Crystal & Method & Remark & Result \\
\hline
Fd-3m LaRh2(100) on R3m BaTiO3(11-20) & r2SCAN+rVV10 with HSE06 band edges & this method failed a lab check: a barrier's change between two metals on one substrate & n-type barrier height 0.217 eV; p-type barrier height 3.45 eV \\
I4/mmm TiAl3(101) on I-42d CuBSe2(110) & r2SCAN+rVV10 with HSE06 band edges & this method failed a lab check: a barrier's change between two metals on one substrate & n-type barrier height 1.16 eV; p-type barrier height 1.19 eV \\
single-layer SnS/TiC(100) & r2SCAN+rVV10 with HSE06 band edges & this method failed a lab check: a barrier's change between two contacts, against spectra & n-type barrier height 1.41 eV; p-type barrier height 0.733 eV \\
I4/mmm Mn2Au(001) on Fm-3m SrO(100) & r2SCAN+rVV10 with HSE06 band edges & this method failed a lab check: a barrier's change between two metals on one substrate & n-type barrier height 2.58 eV; p-type barrier height 2.20 eV \\
CdTe(110) contacted by CoAl & r2SCAN with HSE06 band edges & this method failed a lab check: a barrier's change between two contacts on one III–V crystal; this method failed a lab check: a barrier's change between two nitrides or other such compounds on Si or Ge & n-type barrier height 0.159 eV; p-type barrier height 1.08 eV \\
RbAlF$_{4}$(001) with a Ti$_{3}$O(10$\bar{1}$1) overlayer & r2SCAN+rVV10 with HSE06 band edges & this method failed a lab check: a barrier's change between two metals on one substrate & n-type barrier height 1.51 eV; p-type barrier height 8.15 eV \\
Ag(111) on Y2Si2O7(110) (thortveitite structure) & r2SCAN+rVV10 with HSE06 band edges & - & n-type barrier height 2.74 eV \\
rhombohedral LaAlO$_{3}$(10$\bar{1}$4) with a TaIr$_{3}$(110) overlayer & r2SCAN+rVV10 with HSE06 band edges & this method failed a lab check: a barrier's change between two metals on one substrate & n-type barrier height 1.58 eV; p-type barrier height 3.67 eV \\